According to OFR2, Ag3ZnCd6Sr (space group Amm2) (at 6 gigapascals) has an average DOS within approximately ±0.4 eV of the Fermi level of 0.382 states/eV per atom.
According to r2SCAN, Ga2ScY3Se6 (space group Cm) has an average DOS within approximately ±0.4 eV of the Fermi level of 0.466 states/eV per atom.
At the rMGGAC level, RbNiSe2 (space group C2/c) shows an average DOS within approximately ±0.4 eV of the Fermi level of 0.643 states/eV per atom.
At the r2SCAN level, V4NiCoSe8 (space group P-1) (at 5 gigapascals) shows an average DOS within approximately ±0.4 eV of the Fermi level of 0.656 states/eV per atom.
At the BEEF-vdW level, Rh2Nb (space group P63/mmc) (at the lattice parameters of NbCo2) shows an average DOS within approximately ±0.4 eV of the Fermi level of 1.055 states/eV per atom.
At the r2SCAN level, NpSi3 (space group P4/mmm) shows an average DOS within approximately ±0.4 eV of the Fermi level of 0.674 states/eV per atom and a maximum site-projected spin moment of 2.925 Bohr magnetons.
According to PBEsol, RuSr3Se6 (space group R-3c) (remark: doubtful: the average over energy may be far from the value at the Fermi level itself, and can even change the other way) has an average DOS within approximately ±0.4 eV of the Fermi level of 0.574 states/eV per atom.
According to vdW-DF2, Sn4Ni5Cu3Zr4 (space group P-43m) has an average DOS within approximately ±0.4 eV of the Fermi level of 0.397 states/eV per atom.
At the BEEF-vdW level, Mn6CrTi5 (space group Immm) (uniaxial [010] strain of +3%, laterally clamped) shows an average DOS within approximately ±0.4 eV of the Fermi level of 1.040 states/eV per atom.
At the r2SCAN level, LuCu6N8 (space group Fm-3m) shows an average DOS within approximately ±0.4 eV of the Fermi level of 0.331 states/eV per atom, a spin polarization near the Fermi level of -24.21 %, a Voigt–Reuss–Hill shear modulus of 35.80 GPa, an E_Hill of 99.60 GPa, a stiffness matrix element C11 of 194.4 GPa and a stiffness matrix element C12 of 131.5 GPa.
According to HSE06, Al12Pt3Co (space group P4/mmm) has an average DOS within approximately ±0.4 eV of the Fermi level of 0.301 states/eV per atom.
At the PBEsol level, Co3Ga2SnGe (space group C2/c) (no spin) shows an average DOS within approximately ±0.4 eV of the Fermi level of 0.625 states/eV per atom and an energy difference ΔE relative to the calculation started from ferromagnetic (FM) order of 0.62 meV per Co atom.
According to PBEsol, SnPb5Se4Te2 (space group Pm) has an average DOS within approximately ±0.4 eV of the Fermi level of 0.266 states/eV per atom.
At the rev-vdW-DF2 level, MoW2NbS8 (space group P3m1) (uniaxial [1-100] strain of +2.4%, laterally clamped) shows an average DOS within approximately ±0.4 eV of the Fermi level of 0.202 states/eV per atom.
At the r2SCAN level, YTiZr6Cu4 (space group I4mm) shows an average DOS within approximately ±0.4 eV of the Fermi level of 0.702 states/eV per atom.
At the LDA (VWN) level, Ni9GdMg2 (space group R-3m) shows an average DOS within approximately ±0.4 eV of the Fermi level of 1.076 states/eV per atom and a maximum site-projected spin moment of 6.917 Bohr magnetons.